## La2Ru3Fe3Si4 in P2/m
r2SCAN results
DOS near E_F (about ±0.4 eV): 0.583 states/eV per atom
spin polarization near the Fermi level: -36.66 %
largest atomic spin magnetic moment: 2.050 μB

## Ni7Co2Fe3 in #47, (001) biaxial strain, ε_∥ = -3%, ε_⊥ = 0
PBE results
DOS near E_F (about ±0.4 eV): 0.800 states/eV per atom
spin polarization near the Fermi level: -51.05 %
largest atomic spin magnetic moment: 2.726 μB
energy difference ΔE with respect to the unstrained lattice: 29.80 meV atom⁻¹
avg. in-plane stress (+ = tension): -15.37 GPa

## TlMo6Te8 in #148
PBEsol results
DOS near E_F (about ±0.4 eV): 0.405 states/eV per atom

## ordered ZrSe0.25Te1.75 in #156
LDA results
DOS near E_F (about ±0.4 eV): 0.460 states/eV per atom

## ordered SnSe1.5Te0.5 in #31
PBE+D3(BJ) results
DOS near E_F (about ±0.4 eV): 0.244 states/eV per atom

## Ru2Ta4C3N3 in #189
PBEsol results
remark: doubtful
DOS near E_F (about ±0.4 eV): 0.549 states/eV per atom

## Mo3TaS8 in #187, (0001) biaxial strain, ε_∥ = +3%, ε_⊥ = 0
GFN1-xTB (tight binding) results
remark: doubtful: it relaxed to a cell whose proportions differ from the given one's by over 8%
DOS near E_F (about ±0.4 eV): 0.233 states/eV per atom
energy difference ΔE with respect to the unstrained lattice: 18.68 meV atom⁻¹
avg. in-plane stress (+ = tension): 5.245 GPa

## Si3P4 in I-43d
PBE+D3(BJ) results
DOS near E_F (about ±0.4 eV): 0.284 states/eV per atom

## VTiW2O8 in #71, (001) in-plane biaxial strain of +1.2%
PBE results
remark: not the ground state; doubtful
DOS near E_F (about ±0.4 eV): 0.388 states/eV per atom
largest atomic spin magnetic moment: 1.381 μB
energy difference ΔE with respect to the unstrained lattice: 5.476 meV atom⁻¹

## NbVO4 in #4, ε_[100] = +1%, uniaxial
PBEsol results
DOS near E_F (about ±0.4 eV): 0.441 states/eV per atom
spin polarization near the Fermi level: 71.69 %
largest atomic spin magnetic moment: 1.623 μB
energy difference ΔE with respect to the unstrained lattice: 0.508 meV atom⁻¹
applied uniaxial stress (σ > 0 for tension): 1.764 GPa

## InTlMg10 in #5
PBE+D3(BJ) results
DOS near E_F (about ±0.4 eV): 0.353 states/eV per atom

## Mo2Si5C7 in #160, at 2 GPa
rSCAN results
DOS near E_F (about ±0.4 eV): 0.253 states/eV per atom